formula; symmetry; theory; remark; result
La3Pd2Zn2Si4; Immm; r2SCAN; -; "main component Vzz of the EFG tensor at Pd 16.7 ×10²¹ V/m²; η of the EFG at Pd 0.00; modulus of the palladium nuclear quadrupole coupling e²Qq/h 267 MHz; highest Pd NQR frequency 80.0 MHz; main component Vzz of the EFG tensor at Zn -3.27 ×10²¹ V/m²; η of the EFG at Zn 0.11"
monoclinic ZrTeS; Pm; r²SCAN+rVV10; -; ρλ figure of merit along the worst transport axis 204 ×10⁻¹⁶ Ω m²
hexagonal ZrV₆Ge₆; P6/mmm; r2SCAN; -; "shortest V–Ge bond length 2.57 Å; shortest Zr–Ge bond length 2.84 Å"
orthorhombic Y₂GeSi₂; Immm; r2SCAN; -; "ε″ (interband, 3 eV) 14; ε″ (interband, 5 eV) 11"
ScHf2ZrN4; P2/m; r2SCAN; metallic, and in good metals electrons carry most of the heat; "Pugh ratio (K/G) 1.46; longitudinal sound velocity 7.10 km s⁻¹; transverse sound velocity 4.25 km s⁻¹; average elastic wave velocity vm 4.70 km s⁻¹; Debye characteristic temperature 618 K; κph,min 1.7 W/m-K"
hexagonal Mg₂AuAl; P6₃/mmc; r2SCAN; -; "shortest Au–Al bond length 2.59 Å; shortest Mg–Au bond length 2.82 Å"
IrTe2Br; R3m; r²SCAN+rVV10 shifted to the HSE06 gap; -; "real part of the refractive index at 589 nm with the electric field perpendicular to c 4.50; RI at 589 nm (along c) 5.03"
cubic La₄Rh₇Ga₆; Im-3m; r2SCAN; -; "unscreened free-electron (Drude) plasma energy 3.34 eV; lowest plasmon energy ħω_pl 13.37 eV; absorptance averaged over the solar spectrum in the opaque limit 44 %; daylight transmission at 10 nm thickness 25 %; average interband contribution to Im(ε) in the 800–2500 nm range 38"
monoclinic Ag₅Al₂; C2/m; r2SCAN; -; "unscreened free-electron (Drude) plasma energy 7.88 eV; lowest bare plasma energy over all polarisations 7.77 eV; localized surface plasmon resonance quality factor −ε1/ε2 at 633 nm 0.87; absorptance averaged over the solar spectrum in the opaque limit 23 %; daylight transmission at 10 nm thickness 28 %; width of the hyperbolic region 0.00 eV"
orthorhombic Rb₂LiPS₄; Fddd; r²SCAN+rVV10 shifted to the HSE06 gap; -; "lowest photon energy with direct absorption coefficient α_dir ≥ 1 μm⁻¹ 4.12 eV; computed energy difference ΔE (absorption onset minus band gap) 0.28 eV; lowest photon energy with direct absorption coefficient α_dir ≥ 10 μm⁻¹ 5.02 eV; coefficient of direct absorption for 589 nm light 0.00 per μm; ideal solar cell efficiency for a 0.5 μm thick absorber with direct absorption only 0.0 %"
tetragonal Sr₂LaZn₂; P4/mbm; r2SCAN; -; "number of 5d electrons per lanthanum atom in filled states 3.1; centre of gravity of the occupied La 5d states with respect to the Fermi energy -1.03 eV; number of 4f electrons per lanthanum atom in filled states 0.1; centre of gravity of the occupied La 4f states with respect to the Fermi energy -0.62 eV; number of 3d electrons per zinc atom in filled states 10; centre of gravity of the occupied Zn 3d states with respect to the Fermi energy -7.26 eV"
cubic NiZn₇; Fm-3m; r2SCAN; -; "unscreened free-electron (Drude) plasma energy 7.90 eV; lowest plasmon energy ħω_pl 12.78 eV; localized surface plasmon resonance quality factor −ε1/ε2 at 633 nm 0.77; absorptance averaged over the solar spectrum in the opaque limit 27 %; daylight transmission at 10 nm thickness 20 %; average interband contribution to Im(ε) in the 800–2500 nm range 29"
triclinic BeFe₂Br₈; P1; r²SCAN+U+rVV10; -; "shortest Be–Br bond length 2.20 Å; shortest Fe–Br bond length 2.28 Å"
orthorhombic SnB₂S₄; Cccm; r2SCAN; -; "main component Vzz of the EFG tensor at Sn 4.03 ×10²¹ V/m²; η of the EFG at Sn 0.36; main component Vzz of the EFG tensor at B -0.069 ×10²¹ V/m²; η of the EFG at B 0.42; modulus of the boron nuclear quadrupole coupling e²Qq/h 0.068 MHz; highest B NQR frequency 0.035 MHz"
Ag8Au2Zn; C2/m; r2SCAN; -; "Ag 4d partial density of states at the Fermi level per eV per Ag atom 0.039; Au 5d partial density of states at the Fermi level per eV per Au atom 0.064; Zn 3d partial density of states at the Fermi level per eV per Zn atom 0.004"
tetragonal RhIrGa₂; P4/mmm; r2SCAN; -; "Rh 4d partial density of states at the Fermi level per eV per Rh atom 0.55; Ir 5d partial density of states at the Fermi level per eV per Ir atom 0.34; Ga 4s partial density of states at the Fermi level per eV per Ga atom 0.066; Ga 4p partial density of states at the Fermi level per eV per Ga atom 0.12"